Within r²SCAN+rVV10, the reaction Hf(hfac)* + 3 F* → Hf vacancy + HfF3(hfac)(g) at a top Hf atom (originally bonded to 6 F) on HfOF$_{2}$ in the amorphous phase (1.39 nm² cell) (remark: not checked against measurements; a state may be metastable; one site of one small amorphous model) is found to have a ΔE$_{des}$ of the etch product of 3.13 eV.

Within r²SCAN+rVV10, the reaction ZrCl* + 3 F* → Zr vacancy + ZrF3Cl(g) at a top Zr atom (originally bonded to 6 F) on ZrF$_{4}$ in the amorphous phase (1.39 nm² cell) (remark: not checked against measurements; one site of one small amorphous model) is found to have a ΔE$_{des}$ of the etch product of 2.91 eV.

Within HSE06-D3(BJ)//r²SCAN+rVV10, the reaction Al(TMEDA)* + 3 F* → Al vacancy + AlF3(TMEDA)(g) (TMEDA = tetramethylethylenediamine) at a top Al atom (originally bonded to 5 F) on 5-coordinate surface site on α-AlF$_{3}$(01$\bar{1}$2) (1.92 nm² cell) (remark: not checked against measurements) is found to have a ΔE$_{des}$ of the etch product of 5.67 eV.

Within rev-vdW-DF2//r²SCAN+rVV10, the reaction Cd(CH3COO)* + F* → Cd vacancy + CdF(CH3COO)(g) at a top Cd atom (originally bonded to 7 F) on (111) facet of CdF$_{2}$ (1.50 nm² cell) (remark: not checked against measurements) is found to have a ΔE$_{des}$ of the etch product of 3.73 eV.

Within rev-vdW-DF2//r²SCAN+rVV10, the reaction Ga(acac)* + 2 F* → Ga vacancy + GaF2(acac)(g) at a top Ga atom (originally bonded to 6 F) on GaF$_{3}$ (01$\bar{1}$2) facet at its site of sixfold coordination (2.01 nm² cell) (remark: not checked against measurements) is found to have a ΔE$_{des}$ of the etch product of 3.73 eV.

The reaction Al(TMEDA)* + 3 F* → Al vacancy + AlF3(TMEDA)(g) (TMEDA = tetramethylethylenediamine) at a top Al atom (originally bonded to 3 O and 3 F) on F-terminated α-Al$_{2}$O$_{3}$(0001) (15.3 F/nm²) (1.37 nm² cell) was studied in rev-vdW-DF2//r²SCAN+rVV10 (remark: not checked against measurements; a state may be metastable), where its ΔE$_{des}$ of the etch product equals 2.46 eV.

The reaction CaCl2* → Ca vacancy + CaCl2(g) at a top Ca atom (originally bonded to 7 F) on (111) facet of CaF$_{2}$ (1.52 nm² cell) was studied in ωB97M-V//r²SCAN+rVV10 (remark: not checked against measurements), where its ΔE$_{des}$ of the etch product equals 6.44 eV.

The reaction Zn(CH3CN)* + 2 Cl* → Zn vacancy + ZnCl2(CH3CN)(g) at a top Zn atom (originally bonded to 4 Cl) on exposed (100) plane of delta-phase ZnCl$_{2}$ (1.82 nm² cell) was studied in HSE06-D3(BJ)//r²SCAN+rVV10 (remark: not checked against measurements), where its ΔE$_{des}$ of the etch product equals 2.45 eV.

Within RPBE//r²SCAN+rVV10, the reaction Hf(HCOO)4* + 4 H* (on O) → Hf vacancy holding 4 H + Hf(HCOO)4(g) at a top Hf atom (originally bonded to 5 O) on pristine amorphous HfO$_{2}$ surface (1.19 nm² cell) (remark: not checked against measurements; a state may be metastable; one patch of a glass that a learned potential made) is found to have a ΔE$_{des}$ of the etch product of 1.27 eV.

The reaction ZnH2* → Zn vacancy + ZnH2(g) at a top Zn atom (originally bonded to 5 F) on (110) facet of ZnF$_{2}$ (1.65 nm² cell) was studied in rev-vdW-DF2//r²SCAN+rVV10 (remark: not checked against measurements; a state may be metastable), where its ΔE$_{des}$ of the etch product equals 1.68 eV.

Within HSE06-D3(BJ)//r²SCAN+rVV10, the reaction HfCl* + 3 F* → Hf vacancy + HfF3Cl(g) at a top Hf atom (originally bonded to 6 F) on HfF4(100) (1.52 nm² cell) (remark: not checked against measurements) is found to have a ΔE$_{des}$ of the etch product of 3.20 eV.

Within ωB97M-V//r²SCAN+rVV10, the reaction HfCl4* → HfCl4(g) at the added Hf atom (originally bonded to 6 F) on (100) HfF$_{4}$ with one additional HfF$_{4}$ unit (1.52 nm² cell) (remark: not checked against measurements; a state may be metastable) is found to have a ΔE$_{des}$ of the etch product of 1.77 eV.

Within HSE06-D3(BJ)//r²SCAN+rVV10, the reaction SrH2* → Sr vacancy + SrH2(g) at a top Sr atom (originally bonded to 7 F) on (111) facet of SrF$_{2}$ (1.29 nm² cell) (remark: not checked against measurements) is found to have a ΔE$_{des}$ of the etch product of 6.35 eV.

The reaction Zn(SCH3)2* → Zn vacancy + Zn(SCH3)2(g) at a top Zn atom (originally bonded to 4 F and 1 O) on fluorinated wz-ZnO(10$\bar{1}$0), 11.9 F nm⁻² (1.34 nm² cell) was studied in HSE06-D3(BJ)//r²SCAN+rVV10 (remark: not checked against measurements; the surface is metastable, as it has a lower form), where its ΔE$_{des}$ of the etch product equals 3.24 eV.

Within HSE06-D3(BJ)//r²SCAN+rVV10, the reaction Ni(TMEDA)* + 2 Cl* → NiCl2(TMEDA)(g) (TMEDA = tetramethylethylenediamine) at the added Ni atom (originally bonded to 4 Cl) on (10$\bar{1}$4) NiCl$_{2}$ with one additional NiCl$_{2}$ unit (1.44 nm² cell) (remark: not checked against measurements) is found to have a ΔE$_{des}$ of the etch product of 1.45 eV.

The reaction Mo(HCOO)2* → Mo(HCOO)2(g) at the added Mo atom (originally bonded to 4 Mo) on adatom on Mo(110) (1.75 nm² cell) was studied in RPBE//r²SCAN+rVV10 (remark: not checked against measurements; a state may be metastable), where its ΔE$_{des}$ of the etch product equals 4.17 eV.

Within r²SCAN+rVV10, the reaction Sc(CH3)* + 2 F* → Sc vacancy + ScF2(CH3)(g) at a top Sc atom (originally bonded to 5 F) on ScF3(100) at its fivefold site (1.62 nm² cell) (remark: not checked against measurements; a state may be metastable; the vacancy's form may be peculiar to r2SCAN+rVV10) is found to have a ΔE$_{des}$ of the etch product of 5.20 eV.

The reaction Zr(HCOO)4* + 4 H* (on O) → Zr vacancy holding 4 H + Zr(HCOO)4(g) at a top Zr atom (originally bonded to 6 O) on clean ($\bar{1}$11)-oriented slab of monoclinic ZrO$_{2}$ (1.33 nm² cell) was studied in rev-vdW-DF2//r²SCAN+rVV10 (remark: not checked against measurements; a state may be metastable), where its ΔE$_{des}$ of the etch product equals 5.10 eV.

Within r²SCAN+rVV10, the reaction CoI2* → Co vacancy + CoI2(g) at a top Co atom (originally bonded to 5 Cl) on (10$\bar{1}$4) facet of CoCl$_{2}$ (1.49 nm² cell) (remark: not checked against measurements) is found to have a ΔE$_{des}$ of the etch product of 2.73 eV.

The reaction InBr2* + F* → In vacancy + InFBr2(g) at a top In atom (originally bonded to 3 O and 3 F) on fluorinated In$_{2}$O$_{3}$(111) surface of the bixbyite phase at a F coverage of 3.4 nm⁻² (1.78 nm² cell) was studied in HSE06-D3(BJ)//r²SCAN+rVV10 (remark: not checked against measurements; a state may be metastable), where its ΔE$_{des}$ of the etch product equals 5.79 eV.

Within r²SCAN+rVV10, the reaction La(CO)* + 3 Cl* → La vacancy + LaCl3(CO)(g) at a top La atom (originally bonded to 8 Cl) on (10$\bar{1}$0) facet of LaCl$_{3}$ (1.96 nm² cell) (remark: not checked against measurements) is found to have a ΔE$_{des}$ of the etch product of 4.93 eV.

Within r²SCAN+rVV10, the reaction Mg(THF)* + 2 Cl* → Mg vacancy + MgCl2(THF)(g) at a top Mg atom (originally bonded to 5 Cl) on (10$\bar{1}$4) facet of MgCl$_{2}$ (1.56 nm² cell) (remark: not checked against measurements) is found to have a ΔE$_{des}$ of the etch product of 3.21 eV.

The reaction Cu(hfac)2* + 2 H* (on O) → Cu vacancy holding 2 H + Cu(hfac)2(g) at a top Cu atom (originally bonded to 3 O) on (111)-oriented CuO with a clean surface (1.39 nm² cell) was studied in HSE06-D3(BJ)//r²SCAN+rVV10 (remark: not checked against measurements; a state may be metastable; another spin state is close in energy; crowded by its periodic images; r2SCAN+rVV10 distorts this crystal's cell), where its ΔE$_{des}$ of the etch product equals 2.19 eV.

Within RPBE//r²SCAN+rVV10, the reaction GaI2* + F* → Ga vacancy + GaFI2(g) at a top Ga atom (originally bonded to 3 F and 2 O) on fluorinated β-Ga2O3(010), with 11.6 F per nm² (1.37 nm² cell) (remark: not checked against measurements; a state may be metastable; the surface is metastable, as it has a lower form) is found to have a ΔE$_{des}$ of the etch product of 0.86 eV.